Simulation summary

hafnon (HfSiO4), vacancy on the Si sublattice (V_{Si}), charge +2, spin 2, about Cs symmetry | PBEsol on HSE06 geometries (remark: a lower, rearranged state exists; the state is in doubt) | N↑ − N↓ summed over all Hf atoms -0.05 electrons | N↑ − N↓ summed over all O atoms 4.05 electrons | N↑ − N↓ summed over all Si atoms -0.01 electrons
HfZrO4 (Pc), Y on Hf's site next to Y on Zr's site, polar orthorhombic phase, Hf and Zr in alternate (001) planes, charge -1, spin 1/2, about C1 symmetry | HSE06 (remark: this charge is never the stable one) | N↑ − N↓ summed over all Hf atoms -0.03 electrons | N↑ − N↓ summed over all O atoms 1.04 electrons | N↑ − N↓ summed over all Y atoms 0.00 electrons | N↑ − N↓ summed over all Zr atoms -0.01 electrons
monoclinic HfO2 (No. 14), Nb substituting for Hf complexed with Lu substituting for Hf (Nb_{Hf}–Lu_{Hf}), charge +1, spin 1/2, about C1 symmetry | DD-PBE0 on HSE06 geometries | N↑ − N↓ summed over all Hf atoms -0.03 electrons | N↑ − N↓ summed over all Lu atoms 0.00 electrons | N↑ − N↓ summed over all Nb atoms 0.00 electrons | N↑ − N↓ summed over all O atoms 1.04 electrons
cubic Y2O3, N substituting for O complexed with Hf substituting for Y (N_{O}–Hf_{Y}), charge +1, spin 1/2, on the Y site with 6 O at a mean 2.28 Å, about C1 symmetry | r2SCAN on HSE06 geometries | N↑ − N↓ summed over all Hf atoms -0.02 electrons | N↑ − N↓ summed over all N atoms 0.83 electrons | N↑ − N↓ summed over all O atoms 0.16 electrons | N↑ − N↓ summed over all Y atoms 0.03 electrons